| formula | space group | method | result |
|---|---|---|---|
| Hf3ZrO8 | P-1 | DFT-r2SCAN | mean atomic volume 11.6 Å³ per atom |
| GaAs | I4/mmm | r2SCAN+rVV10 | density of states at the Fermi level 0.381 per eV per atom |
| Sr3Hg2Tl | Cmmm | r2SCAN+rVV10 | compression modulus 34 GPa |
| monoclinic Sr3IrO6 | No. 14 | harmonic phonons (r2SCAN, with PBEsol+U's Born charges) | r2SCAN frequency of the lowest optical mode at Γ (negative values denote imaginary frequencies) 71 cm⁻¹; r2SCAN frequency of the highest-lying Γ phonon before the LO-TO correction 730 cm⁻¹; lowest r2SCAN phonon frequency at zone-boundary points q = G/2 (negative if imaginary) -7 cm⁻¹; ω_max (r2SCAN) 730 cm⁻¹ |